Calculated properties

Crystal & Case & Method & Remark & Solute binding energy at the most stable site relative to a substitutional site in bulk MoSi$_{2}$, negative if bound [eV] \\
\hline
S substitutional for Si at the C11b MoSi$_{2}$ (211) twin boundary & one solute per 0.85 nm² of boundary area & PBEsol & not checked against measurements & -0.98 \\
Mn replacing Mo at the coincidence heterointerface of the tetragonal polymorph of MoSi$_{2}$, (110) face, and the Ta-terminated (0001) face of WC-prototype TaN & areal solute density 1/0.71 nm⁻², commensurate 4:9 surface cells, θ = 0.1°, ε(TaN) = 2.8%, 2.5% & r2SCAN & not checked against measurements; an idealized interface, with no sites tried inside the TaN & -0.98 \\